Computed values

* ordered Ta0.5Nb0.5W in F-43m: PET-OMAD-S (machine-learned potential) bulk modulus B 226 GPa
* CaHfSb in P4/nmm: PET-OMAD-S (machine-learned potential) volume per atom 25.4 Å3/atom
* K2CdZnF6 in Fm-3m: DFT (PBEsol) static dielectric constant κ 17.7
* MgBeSnPbP2As2 in P1: DFT-LDA (remark: doubtful: it includes the strain energy of another functional's geometry) ΔH_f -0.14 eV/atom
* AgNb3O8 in C2/c: DFT (r2SCAN) static dielectric constant κ 29.0
* B27 titanium monosilicide, +1% (001) biaxial strain: DFT (PBEsol) theoretical E_g 0.00 eV; vs measured: unstrained TiSi (Pnma): band gap = 0 eV (metallic, no gap)
* Ba2TaSnO6 in P4/mmm, P = 4 GPa: DFT (r2SCAN) relative change in volume ΔV/V_0 -3.076 %
* TiTaCo2Ge2 in P4mm, keeping the TiTaV2Ge2 lattice: DFT-LDA total magnetic moment per atom 0.00 Bohr magnetons per atom
* Mg2NiO3 in Immm, under uniaxial strain of -1.5% in the [100] direction: DFT-LDA theoretical E_g 1.03 eV
* PbFe2I6 in C2/m: hybrid DFT (HSE06) total magnetic moment per atom 0.89 Bohr magnetons per atom
* ordered Sn0.4Si0.2Ge0.4 in R3m: DFT (r2SCAN) DOS near E_F (about ±0.4 eV) 0.046 states/eV per atom, highest Γ-point phonon frequency of the simulation cell 381.1 cm^-1, ΔE_mix vs. R3m Sn2Si3 and R3m Sn2Ge3 1.461 meV/atom
* Sc2AlN3 in P-3m1, +1.6% biaxial strain in the (0001) plane: DFT (r2SCAN) (remark: without LO-TO splitting) highest optical phonon frequency at Γ 698 cm^-1